r2SCAN+D4 gives AsCl5 (Pmmn) a calculated band gap of 1.69 eV. DFT (r2SCAN) gives LiYPb (F-43m) an E_f of -0.47 eV per atom. DFT (r2SCAN) predicts that AcCdInO4 (Pnnm) has an E_f of -2.26 eV per atom. Experimentally, V2O5 (shcherbinaite, Pmmn) has a density of 3.36 g/cm³ (synthetic). r2SCAN+U predicts that V2O5 (I213) has a ρ of 1.48 g/cc and an energy relative to the most stable decomposition products of 67 meV/atom. optB86b-vdW gives BiGaO3 (Cm) an average volume per atom of 13.2 Å³/atom. DFT (r2SCAN) gives CuFeSeS (P2) an E_f of -0.45 eV per atom. Experimentally, LiCoO2 (layered, R-3m) has a density of 5.1 g/cm³ (theoretical density). r2SCAN+U predicts that layered LiCoO2 (R-3m) (no spin) has a ρ of 5.10 g/cc. r2SCAN+rVV10 predicts that BaZnSiS4 (Ama2) has an average volume per atom of 24.6 Å³/atom. DD-r2SCANH with spin-orbit coupling predicts that Rb2Ba(O2)2 (I-42d) has a calculated band gap of 6.03 eV. DFT (r2SCAN) predicts that KUOsO6 (F-43m) has a magnetization of 0.00 T and an energy gain of the FM state over the most stable alternative spin configuration of -112.6 meV per magnetic atom. r2SCAN+rVV10 gives Lu2Sc3Pd5Bi5 (I-4m2) an E_f of -0.93 eV per atom. r2SCAN with spin-orbit coupling gives CsSrBr2Cl (Cmcm) a VBM spin splitting (r2SCAN) of 0.000 meV, a r2SCAN Rashba coefficient αR at the valence band maximum of 0.00 eV Å, a spin splitting at the bottom of the conduction band with the r2SCAN meta-GGA of 0.000 meV, an αR (CBM, r2SCAN) of 0.00 eV Å and a ΔE_valley (VBM, r2SCAN) of 0.000 meV. hybrid DFT (HSE06) predicts that MgSn2F6 (C2/c) has a calculated band gap of 4.98 eV. DFT (r2SCAN) gives Li2CrHO2 (Immm) a magnetic moment per atom of 0.00 μ_B/atom. r2SCAN+rVV10 predicts that K2Ni3Se4 (Fddd) has a ρ of 4.68 g/cc, an energy relative to the most stable decomposition products of -34 meV/atom and a cohesive energy per atom of 3.78 eV per atom. DFT-PBE gives CoBe5 (F-43m) a modulus of rigidity (G) of 134 GPa and an elastic modulus of 310 GPa.